{"compound": "Si(110), with one H on each top Si atom", "system": "etch step (*Si)(*SiH)2SiH + H2O(g) → (*Si)(*SiH)SiH(OH) + *SiH2 (H2O breaking the Si-Si chain bond), 1.25 nm² cell", "method": "RPBE//r²SCAN+rVV10", "remark": "not checked against measurements", "adsorption energy E_ads before reaction (negative = exothermic) [eV]": 0.05, "product energy relative to the separated reactants [eV]": 0.80}